CdSeO4·H2O [P21/c], electrons / r2SCAN with spin–orbit coupling / Seebeck coefficient at 600 K (doping 1e+18 per cm³): -477 μV/K / Seebeck coefficient at 600 K (doping 1e+19 per cm³): -282 μV/K / Seebeck coefficient at 600 K (doping 1e+20 per cm³): -113 μV/K
YZnInSe3 [Cmcm], holes / HSE06 with spin–orbit coupling / Seebeck coefficient at 600 K (doping 1e+18 per cm³): 582 μV/K / Seebeck coefficient at 600 K (doping 1e+19 per cm³): 384 μV/K / Seebeck coefficient at 600 K (doping 1e+20 per cm³): 194 μV/K / Seebeck coefficient at 600 K (doping 1e+21 per cm³): 48 μV/K
trirutile ZnTa2O6, conduction electrons / HSE06 with spin–orbit coupling / Seebeck coefficient at 600 K (doping 1e+18 per cm³): -746 μV/K / Seebeck coefficient at 600 K (doping 1e+19 per cm³): -547 μV/K / Seebeck coefficient at 600 K (doping 1e+20 per cm³): -349 μV/K / Seebeck coefficient at 600 K (doping 1e+21 per cm³): -156 μV/K
BaCu2GeS4 [P3121], holes / r2SCAN with spin–orbit coupling / Seebeck coefficient at 600 K (doping 1e+18 per cm³): 637 μV/K / Seebeck coefficient at 600 K (doping 1e+19 per cm³): 439 μV/K / Seebeck coefficient at 600 K (doping 1e+20 per cm³): 249 μV/K / Seebeck coefficient at 600 K (doping 1e+21 per cm³): 104 μV/K
Sc(H2PO4)3 [R3c], conduction electrons / r2SCAN with spin–orbit coupling (remark: The electrons are so heavy that they may hop rather than move in bands, which the calculation assumes) / Seebeck coefficient at 600 K (doping 1e+18 per cm³): -814 μV/K / Seebeck coefficient at 600 K (doping 1e+19 per cm³): -616 μV/K / Seebeck coefficient at 600 K (doping 1e+20 per cm³): -418 μV/K / Seebeck coefficient at 600 K (doping 1e+21 per cm³): -218 μV/K
Ag2BeSnS4 [I-4], conduction electrons / HSE06 with spin–orbit coupling / Seebeck coefficient at 600 K (doping 1e+18 per cm³): -398 μV/K / Seebeck coefficient at 600 K (doping 1e+19 per cm³): -209 μV/K / Seebeck coefficient at 600 K (doping 1e+20 per cm³): -72 μV/K
Mg2WO5 [Cmcm], holes / HSE06 with spin–orbit coupling / Seebeck coefficient at 600 K (doping 1e+18 per cm³): 696 μV/K / Seebeck coefficient at 600 K (doping 1e+19 per cm³): 498 μV/K / Seebeck coefficient at 600 K (doping 1e+20 per cm³): 304 μV/K / Seebeck coefficient at 600 K (doping 1e+21 per cm³): 137 μV/K
Bi2GeSe4 [R3m], conduction electrons / r2SCAN with spin–orbit coupling (remark: The undoped crystal's own electrons and holes change the coefficient by 10 μV/K or more up to 10¹⁹ per cm³ at 300 K, up to 10²⁰ at 600 K and up to 10²⁰ at 900 K, and the second set's often at heavier doping and lower temperature too. Those values, of which some even have their sign reversed, hang on the overlap, and on giving electrons and holes the same relaxation time. r2SCAN can close a real gap. HSE06 gives these bands a gap of 0.03 eV) / Seebeck coefficient at 600 K (doping 1e+18 per cm³): 21 μV/K / Seebeck coefficient at 600 K (doping 1e+19 per cm³): 8 μV/K / Seebeck coefficient at 600 K (doping 1e+20 per cm³): -79 μV/K / Seebeck coefficient at 600 K (doping 1e+21 per cm³): -74 μV/K